compound; space group; case; functional; result
ZrN; P63/mmc; (20-21) surface; PBEsol; E_surf 1.77 J m-2
Ni3Te4; No. 12; -; r²SCAN+rVV10; magnetic moment 0.00 μ_B/atom
Ti3Cu3Sb4; No. 164; -; PET-MAD, harmonic, on a structure that the potential relaxed and DFT didn't; "wavenumber of the lowest-lying q = 0 optical phonon computed with an ML potential (negative for an unstable mode) 9 cm-1; MLIP highest zone-center phonon frequency without the non-analytical correction 252 cm-1; lowest phonon frequency at cell-doubling wavevectors from a machine-learning potential (negative if imaginary) 4 cm-1; wavenumber of the largest imaginary mode from a machine-learned force field (written as negative, 0 if absent) 0 cm-1; MLIP maximum phonon frequency 252 cm-1; ⟨ω_ph⟩ (ML potential) 154 cm-1"
MgSn2Sb2; No. 164; -; r²SCAN+rVV10; average volume per atom 28.0 Å^3/atom
CTeO5; No. 14; -; r²SCAN+rVV10; magnetic moment 0.00 μ_B/atom
CsCeSiSe4; No. 19; -; r²SCAN+rVV10; computed bandgap 0.97 eV
Sr2Pb2MnFeTaWO12; No. 9; -; HSE06; computed bandgap 1.99 eV
LaTh3Co2C4H2; No. 5; -; r²SCAN; "G 70 GPa; Young's modulus E 179 GPa"
Ge3Sb16Se30; No. 156; -; r²SCAN+rVV10; average volume per atom 34.4 Å^3/atom
Mg2Sc2Se5; No. 12; -; r²SCAN+rVV10; ΔH_f -1.74 eV/atom
Zn2GaMoO5; No. 194; -; r²SCAN+U; average volume per atom 11.5 Å^3/atom
CrRuO4; No. 14; -; r²SCAN; magnetic moment 0.00 μ_B/atom
KGaSiO4; No. 159; -; the RPA on the volume (on r²SCAN's orbitals); volume in the random-phase approximation 14.71 Å^3/atom
Ti2P(112) surface; No. 62; -; r²SCAN; work function 3.66 eV
MnVSe3F; No. 8; -; r²SCAN+rVV10; "theoretical density 5.15 g/cm^3; signed distance to the hull of all other phases (positive above) 48 meV/atom; atomisation energy per atom 4.21 eV/atom; DOS at E_F 0.40 per eV per atom"
magnesium germanium phosphide (MgGeP2); No. 122; -; r²SCAN+rVV10; average volume per atom 21.9 Å^3/atom